Computed values

We ran DFT (r2SCAN) on the (21-30) facet of C40 NbSi2 (P6_222) and found that its surface formation energy is 2.25 J m⁻². When the (110) facet of tetragonal Sc5 Si1 Te4 (I4/m) is calculated with r²SCAN+rVV10, the surface formation energy is 0.71 J m⁻². When the (211) facet of cubic Ta1 Tc3 V4 (Im-3m) is calculated with DFT (r2SCAN), the surface formation energy is 3.24 J m⁻². When the (21-34) facet of rhombohedral Cr1 O6 Tm3 (R-3) is calculated with DFT (r2SCAN), the surface formation energy is 1.52 J m⁻². When the (001) facet of monoclinic Cl9 K2 Ta3 (C2/m) is calculated with DFT (r2SCAN), the surface formation energy is 0.09 J m⁻². We ran DFT (r2SCAN) on the (102) facet of tetragonal K1 Nb2 O6 Sr1 (P4/mmm) and found that its surface formation energy is 1.27 J m⁻². When the (100) surface of BaLa2O4 (Pnma) is calculated with DFT (r2SCAN), the surface formation energy is 0.79 J m⁻². When the (0001) facet of corundum-type Ga2O3 is calculated with DFT (r2SCAN), the surface formation energy is 1.23 J m⁻². We ran DFT (PBEsol) on the (112) facet of orthorhombic Co1 Ge1 Sc1 (Pnma) (spin polarization neglected) and found that its surface formation energy is 1.88 J m⁻². When the (110) facet of orthorhombic Ag1 Cs1 La2 S4 (Cmcm) is calculated with r²SCAN+rVV10, the surface formation energy is 0.65 J m⁻². We ran r²SCAN+rVV10 on the (102) facet of monoclinic Pb1 S3 (P2_1/m) and found that its surface formation energy is 0.24 J m⁻². When the (0001) facet of rhombohedral Ga1 La1 Se2 (R-3m) is calculated with DFT (r2SCAN) (remark: may be polar), the surface formation energy is 0.66 J m⁻². When the (10-11) facet of hexagonal Al1 Hf1 Ti1 (P6_3/mmc) is calculated with DFT (r2SCAN), the surface formation energy is 2.20 J m⁻². When the (211) surface of Fe13Ir3 (P4/mmm) is calculated with DFT (r2SCAN), the surface formation energy is 2.69 J m⁻². When the (101) facet of orthorhombic Au4 Hg1 In3 (Pmm2) is calculated with r²SCAN+rVV10, the surface formation energy is 0.81 J m⁻². When the (021) facet of monoclinic K3 O4 Sb1 (P2/c) is calculated with r²SCAN+rVV10, the surface formation energy is 0.55 J m⁻². When the (010) facet of orthorhombic In4 La3 Mg7 (Immm) is calculated with r²SCAN+rVV10, the surface formation energy is 1.05 J m⁻². When the (112) facet of scheelite-type YVO4 (I4_1/a) is calculated with DFT (r2SCAN), the surface formation energy is 1.03 J m⁻². When the (0001) facet of trigonal Al2 C1 Ti6 (P-3m1) is calculated with DFT (r2SCAN), the surface formation energy is 1.96 J m⁻². We ran DFT (r2SCAN) on the (101) facet of orthorhombic Cd2SnO4 and found that its surface formation energy is 1.12 J m⁻². When the (01-18) surface of NaTaO3 (R-3c) is calculated with DFT (r2SCAN), the surface formation energy is 1.22 J m⁻². We ran r²SCAN+rVV10 on the (331) facet of cubic Os1 Pt1 Sc2 (Fm-3m) and found that its surface formation energy is 2.41 J m⁻². When the (112) facet of tetragonal ordered Zr0.5Ti1.5Ge (I4mm) is calculated with DFT (r2SCAN), the surface formation energy is 1.69 J m⁻². When the (102) facet of tetragonal Ba5 Bi2 O2 (P4/mmm) is calculated with DFT (r2SCAN), the surface formation energy is 0.48 J m⁻².